Calculated properties

## gas-phase insertion TaH3Cp2 + SiH2 → TaH2(SiH3)Cp2
r2SCAN-D4//ωB97X-D3(BJ) results
remark: the same calculation in ωB97M-V missed its lab check on transition metals' reaction enthalpies
enthalpy of reaction at 298 K: -283.9 kJ/mol

## gas-phase ligand-exchange reaction TiHF3 + AlH3 → TiH2F2 + AlH2F
CCSD(T)//ωB97X-D3(BJ) results
remark: not checked against measurements
enthalpy of reaction at 298 K: 26.5 kJ/mol

## gas-phase conversion of TaF5 to Ta(CH3S)F4 via protonolysis by CH3SH with release of HF
r2SCAN-D4//ωB97X-D3(BJ) results
remark: the same calculation in ωB97M-V missed its lab check on transition metals' reaction enthalpies
enthalpy of reaction at 298 K: 65.3 kJ/mol

## gas-phase protolysis Pt(CH3)2(cod) + CH3CH(CH3)OH → Pt(CH3CH(CH3)O)(CH3)(cod) + CH4, cod: 1,5-cyclooctadiene
ωB97M-V//ωB97X-D3(BJ) results
remark: this method missed its lab check on transition metals' reaction enthalpies
enthalpy of reaction at 298 K: -27.5 kJ/mol
Gibbs free energy of reaction at 100 °C and 1 bar: -8.3 kJ/mol
Gibbs free energy of reaction at 200 °C and 1 bar: -2.4 kJ/mol
Gibbs free energy of reaction at 300 °C and 1 bar: 3.7 kJ/mol
Gibbs free energy of reaction at 400 °C and 1 bar: 10.0 kJ/mol

## gas-phase ligand exchange MoH2(EtCp)2 + AlH3 → MoH3(EtCp) + AlH2(EtCp)
ωB97M-V//ωB97X-D3(BJ) results
remark: not checked against measurements
enthalpy of reaction at 298 K: 233.8 kJ/mol
Gibbs free energy of reaction at 100 °C and 1 bar: 200.5 kJ/mol
Gibbs free energy of reaction at 200 °C and 1 bar: 191.0 kJ/mol
Gibbs free energy of reaction at 300 °C and 1 bar: 181.4 kJ/mol
Gibbs free energy of reaction at 400 °C and 1 bar: 171.5 kJ/mol

## the gas-phase ligand exchange Ta(CH3O)5 + Zn(C2H5)2 → Ta(C2H5)(CH3O)4 + Zn(C2H5)(CH3O)
ωB97M-V//ωB97X-D3(BJ) results
remark: not checked against measurements
enthalpy of reaction at 298 K: 75.3 kJ/mol
Gibbs free energy of reaction at 100 °C and 1 bar: 70.1 kJ/mol
Gibbs free energy of reaction at 200 °C and 1 bar: 68.7 kJ/mol
Gibbs free energy of reaction at 300 °C and 1 bar: 67.3 kJ/mol
Gibbs free energy of reaction at 400 °C and 1 bar: 65.9 kJ/mol

## gas-phase protolysis Pt(CH3)CpF2 + HF → PtCpF3 + CH4
ωB97M-V//ωB97X-D3(BJ) results
remark: this method missed its lab check on transition metals' reaction enthalpies
enthalpy of reaction at 298 K: 63.7 kJ/mol
Gibbs free energy of reaction at 100 °C and 1 bar: 64.9 kJ/mol
Gibbs free energy of reaction at 200 °C and 1 bar: 65.1 kJ/mol
Gibbs free energy of reaction at 300 °C and 1 bar: 65.6 kJ/mol
Gibbs free energy of reaction at 400 °C and 1 bar: 66.1 kJ/mol

## gas-phase ligand-exchange reaction ScBr3 + Ga(CH3)3 → Sc(CH3)Br2 + Ga(CH3)2Br
r2SCAN-D4//ωB97X-D3(BJ) results
remark: not checked against measurements
enthalpy of reaction at 298 K: 58.4 kJ/mol

## gas-phase conversion of ReF6 to Re(CH3O)F5 via protonolysis by CH3OH with release of HF
PBE0-D3(BJ)//ωB97X-D3(BJ) results
remark: the same calculation in ωB97M-V missed its lab check on transition metals' reaction enthalpies; strong spin-orbit coupling is left out
enthalpy of reaction at 298 K: -48.5 kJ/mol

## gas-phase ligand-exchange reaction ZrHCl3 + AlH3 → ZrH2Cl2 + AlH2Cl
CCSD(T)//ωB97X-D3(BJ) results
remark: not checked against measurements
enthalpy of reaction at 298 K: 52.0 kJ/mol

## gas-phase ligand exchange Co(Me-amd)2 + BH3 → CoH(Me-amd) + BH2N(C(CH3)(NCH3))(CH3), Me-amd: N,N'-dimethylacetamidinate
r2SCAN-D4//ωB97X-D3(BJ) results
remark: not checked against measurements
enthalpy of reaction at 298 K: -5.2 kJ/mol

## gas-phase protolysis Mo((CH3)3CN)2(N(CH3)2)2 + H2O2 → Mo((CH3)3CN)2(N(CH3)2)(OOH) + HN(CH3)2
ωB97M-V//ωB97X-D3(BJ) results
remark: this method missed its lab check on transition metals' reaction enthalpies
enthalpy of reaction at 298 K: -35.7 kJ/mol
Gibbs free energy of reaction at 100 °C and 1 bar: -34.8 kJ/mol
Gibbs free energy of reaction at 200 °C and 1 bar: -35.3 kJ/mol
Gibbs free energy of reaction at 300 °C and 1 bar: -35.8 kJ/mol
Gibbs free energy of reaction at 400 °C and 1 bar: -36.4 kJ/mol

## gas-phase insertion Al(CH3CH(CH3)O)(CH3)2 + SiHCl → Al(CH3CH(CH3)O)(SiHClCH3)(CH3)
PW6B95-D3(BJ)//ωB97X-D3(BJ) results
enthalpy of reaction at 298 K: -193.7 kJ/mol

## the gas-phase ligand exchange SiF4 + AlI3 → SiF3I + AlFI2
CCSD(T)//ωB97X-D3(BJ) results
remark: not checked against measurements
enthalpy of reaction at 298 K: 53.0 kJ/mol

## the gas-phase protolysis InCl3 + CH3CH(CH3)OH → In(CH3CH(CH3)O)Cl2 + HCl
PBE0-D3(BJ)//ωB97X-D3(BJ) results
enthalpy of reaction at 298 K: 76.0 kJ/mol

## gas-phase ligand-exchange reaction ScHBr2 + SiH4 → ScH2Br + SiH3Br
r2SCAN-D4//ωB97X-D3(BJ) results
remark: not checked against measurements
enthalpy of reaction at 298 K: 151.8 kJ/mol

## gas-phase protolysis MoCp2Cl2 + HCOOH → Mo(HCOO)Cp2Cl + HCl
r2SCAN-D4//ωB97X-D3(BJ) results
remark: the same calculation in ωB97M-V missed its lab check on transition metals' reaction enthalpies
enthalpy of reaction at 298 K: 17.8 kJ/mol

## gas-phase oxidative addition of SiHCl3 to NiCl2 to form NiH(SiCl3)Cl2
ωB97M-V//ωB97X-D3(BJ) results
remark: this method missed its lab check on transition metals' reaction enthalpies; a species has a lower, rearranged form; a species has a lower isomer; a species is a high-lying quintet, not what would really form
enthalpy of reaction at 298 K: 349.9 kJ/mol
Gibbs free energy of reaction at 100 °C and 1 bar: 390.5 kJ/mol
Gibbs free energy of reaction at 200 °C and 1 bar: 402.7 kJ/mol
Gibbs free energy of reaction at 300 °C and 1 bar: 414.9 kJ/mol
Gibbs free energy of reaction at 400 °C and 1 bar: 426.9 kJ/mol

## the gas-phase ligand exchange Ta(CH3O)5 + SiH3N(CH3)2 → Ta(N(CH3)2)(CH3O)4 + SiH3OCH3
ωB97M-V//ωB97X-D3(BJ) results
remark: not checked against measurements
enthalpy of reaction at 298 K: 6.1 kJ/mol
Gibbs free energy of reaction at 100 °C and 1 bar: 10.3 kJ/mol
Gibbs free energy of reaction at 200 °C and 1 bar: 11.6 kJ/mol
Gibbs free energy of reaction at 300 °C and 1 bar: 12.9 kJ/mol
Gibbs free energy of reaction at 400 °C and 1 bar: 14.3 kJ/mol

## gas-phase ligand-exchange reaction Ti(CH3)3F + Al(CH3)3 → Ti(CH3)4 + Al(CH3)2F
PW6B95-D3(BJ)//ωB97X-D3(BJ) results
remark: not checked against measurements
enthalpy of reaction at 298 K: 30.4 kJ/mol

## the gas-phase protolysis SiBr3Cl + HCl → SiBr2Cl2 + HBr
r2SCAN-D4//ωB97X-D3(BJ) results
enthalpy of reaction at 298 K: -7.1 kJ/mol

## gas-phase oxidative addition of HI to MoBr4 to form MoHBr4I
CCSD(T)//ωB97X-D3(BJ) results
remark: the same calculation in ωB97M-V missed its lab check on transition metals' reaction enthalpies; a species has a lower, rearranged form
enthalpy of reaction at 298 K: 93.4 kJ/mol

## protolytic cleavage of a ligand from RuF5 by HN(CH3)2 yielding Ru(N(CH3)2)F4 and HF in the gas phase
PBE0-D3(BJ)//ωB97X-D3(BJ) results
remark: the same calculation in ωB97M-V missed its lab check on transition metals' reaction enthalpies
enthalpy of reaction at 298 K: -147.5 kJ/mol

## gas-phase conversion of AlCl3 to Al(CH3S)Cl2 via protonolysis by CH3SH with release of HCl
CCSD(T)//ωB97X-D3(BJ) results
enthalpy of reaction at 298 K: 45.6 kJ/mol